fluorinated monoclinic HfO2(001), with 7.6 bridging F per nm²
functional: HSE06 ΔSCF on r²SCAN+rVV10 geometries
remark: its lab check passed, but had no case like this; one of several forms of this termination; the surface is metastable, as it has a lower form; its calibration, in a metal, may not carry over
core-level Hf 4f7/2 binding energy (interior line, about 5 Å deep, from the vacuum level, calibrated to one measured line): 22.59 eV

α-cristobalite SiO2(101) with 4.9 single silanols per nm², Hf atom (in C6H19BHfN3O2; bonded to 3 N and O, and to O of the surface) of the adsorbed product of the step B-O-H* + Hf(NMe2)4 → B-O-Hf(NMe2)3* + HNMe2 (earlier: BCl3 binds at O-H and loses Cl as HCl, then H2O replaces the grafted group's Cl with OH, releasing HCl (twice)), coverage 0.61 per nm²
functional: HSE06 ΔSCF on r²SCAN+rVV10 geometries
remark: its lab check passed, but had no case like this; its calibration, in a metal, may not carry over; the product may have lower forms; less sure for a transition metal in a compound
core-level Hf 4f7/2 binding energy (from the vacuum level of the adsorbate-free surface, calibrated to one measured line): 20.87 eV